| compound | case | theory | remark | energy of the transition state relative to the gas-phase reactant [eV] |
|---|---|---|---|---|
| reaction chd* → cyclo[CH2CHCHCHCHCH]* + H* on Ru(0001) precovered with 0.6 cymene per nm² | 1.59 nm² cell, chd: 1,3-cyclohexadiene, cymene: p-cymene | r2SCAN+rVV10//rev-vdW-DF2 | the same calculation in rev-vdW-DF2 missed its lab check on clean surfaces' barriers; any barrier to entering the layer is left out; the top lies below the separated reactants or products | -2.57 |